First-principles data

At the PBEsol level, K3Ta2NbO9 in P-3m1, trigonal shows a formation energy per atom of -2.69 eV atom⁻¹.